First-principles data

[PBEsol] Pb2SSe [R-3m, #166]: formation energy = -0.5 eV/atom
[r2SCAN] BiSbSeTe2 [Imm2, #44]: formation energy = 0.0 eV/atom
[MACE-MPA-0 (machine-learned potential)] Pb4SSe2Te [Pmm2, #25]: formation energy = -0.5 eV/atom
[PBE] Cu3In5 [Pm] (remark: doubtful: it includes the strain energy of another functional's geometry): formation energy = 0.1 eV/atom
[SCAN] Al6AsSb5 [Cm, #8] (remark: doubtful: it includes the strain energy of another functional's geometry): formation energy = -0.3 eV/atom
[PBE] CuPt-ordered Ga2PAs [R3m, #160]: formation energy = -0.4 eV/atom
[vdW-DF-cx] NbFe6Si6 [P6/mmm] (remark: doubtful: it includes the strain energy of another functional's geometry): formation energy = -0.5 eV/atom
[MACE-MPA-0 (machine-learned potential)] In3Ga2AlSb6 [P3m1, #156], P3m1 order with 12% unlike pairs: formation energy = -0.1 eV/atom
[r2SCAN] NiBi2PbO6 [R3, #146] (remark: doubtful: it includes the strain energy of another functional's geometry): formation energy = -1.2 eV/atom
[LDA] AlB3N2P2 [P-6m2]: formation energy = -0.2 eV/atom
[PBEsol] Ag3Cu3Sn2 [Amm2, #38]: formation energy = 0.0 eV/atom
[r²SCAN+rVV10] WTiSSe3 [P3m1] (remark: doubtful: it includes the strain energy of another functional's geometry): formation energy = -0.9 eV/atom
[MACE-MPA-0 (machine-learned potential)] WFeCo2P2 [Pmc2_1, #26]: formation energy = -0.5 eV/atom
[MACE-MPA-0 (machine-learned potential)] TiNbN2 [P-6m2, #187]: formation energy = -1.3 eV/atom
[PBEsol] Nb4CN3 [Cmmm]: formation energy = -1.1 eV/atom
[SevenNet-l3i5 (machine-learned potential)] PbSrTi2O6 [P4mm, #99]: formation energy = -2.7 eV/atom
[PET-OMat-S (machine-learned potential)] Sc2InAlN4 [R-3m, #166]: formation energy = -1.1 eV/atom
[LAK] Hf2TiSiO8 [I-4m2, #119] (remark: doubtful: it includes the strain energy of another functional's geometry): formation energy = -3.5 eV/atom
[PBEsol] KSc3VP4 [P-43m, #215]: formation energy = -0.7 eV/atom
[PBEsol] Ni10Zn3Si3 [Amm2]: formation energy = -0.4 eV/atom
[PBE] HgCdSSe [Pmm2] (remark: doubtful: it includes the strain energy of another functional's geometry): formation energy = -0.4 eV/atom
[SevenNet-l3i5+D3(BJ) (machine-learned potential)] Ta2O5 [Cm, #8]: formation energy = -2.8 eV/atom; vs experiment: Ta2O5 (β): formation enthalpy -489 kcal/mol (powder, 298.15 K, combustion bomb calorimetry)
[SevenNet-l3i5 (machine-learned potential)] Cr6IrPd [P-6m2]: formation energy = 0.0 eV/atom
[LDA] Sr2HfPbO6 [P4/mmm] (remark: doubtful: it includes the strain energy of another functional's geometry): formation energy = -2.8 eV/atom
[PBE+D4] TlAuP2 [R3m]: formation energy = 0.3 eV/atom
[revPBE] VMoO5 [I4mm, #107] (remark: doubtful: it includes the strain energy of another functional's geometry): formation energy = -1.9 eV/atom
[PET-OMAD-S (machine-learned potential)] Cd2AuAg [Fm-3m, #225]: formation energy = -0.1 eV/atom
[SevenNet-0 (machine-learned potential)] LiO4I [I41/a]: formation energy = -0.7 eV/atom
[LAK] CaRuO3 [I4/mcm, #140] (remark: doubtful: it includes the strain energy of another functional's geometry): formation energy = -2.1 eV/atom
[PET-MAD-S 1.6 (machine-learned potential)] TaTiRe2 [P2/m, #10]: formation energy = -0.3 eV/atom
[PBE] α-quartz GeO2 [P3221] (remark: doubtful: it includes the strain energy of another functional's geometry): formation energy = -1.6 eV/atom; vs experiment: formation enthalpy -132.2 kcal/mol (hexagonal, 298 K)
[revPBE+D3(BJ)] Al2PSb [R3m, #160]: formation energy = -0.2 eV/atom